First-principles data

* monoclinic Hf4ZrS10 in No. 12, free-standing 2D crystal, 1L: rev-vdW-DF2 calculated smallest direct gap 1.170 eV
* Nb2MoAl9 in C2/m: AM05 DOS near E_F (about ±0.4 eV) 0.277 states/eV per atom, DOS spin polarization near E_F 7.50 %, maximum local spin moment 0.319 Bohr magnetons